Computed values

NaPrO2 (I41/amd)
functional: r²SCAN shifted to the HSE06 gap
remark: 4f levels left out
direct absorption onset at α = 1 μm⁻¹: 4.97 eV
theoretical absorption onset relative to the band gap: 0.23 eV
direct absorption onset at α = 10 μm⁻¹: 5.91 eV
absorption coefficient at 589 nm from direct transitions: 0.00 per μm
ideal solar cell efficiency η (thickness L = 0.5 μm, direct absorption): 0.0 %

C11H11F3N2O4S (P-1)
functional: hybrid DFT (HSE06)
theoretical minimum direct energy gap: 3.85 eV
theoretical band gap in the presence of spin-orbit coupling: 3.84 eV

In11Sb3O24 (P1)
functional: DFT (r2SCAN)
G-modulus: 68.4 GPa
modulus of elasticity: 181 GPa
Poisson's ratio: 0.33
D_calc: 7.17 g/cc
hydrostatic bulk modulus: 174 GPa
universal elastic anisotropy index: 0.51

Ti2In5 (P4/mbm)
functional: DFT (r2SCAN)
volume-normalized absorption cross section of a small nanosphere in water (400–700 nm): 12 μm²/μm³
volume-normalized absorption cross section of a small nanosphere in water (700–1350 nm): 4.2 μm²/μm³